DFT results

## Heusler MnRu₂Ga (#225), point defect In_Ga, 1 in 8
SevenNet-l3i5 (machine-learned potential) results
remark: not the ground state
substitution energy: 1.11 eV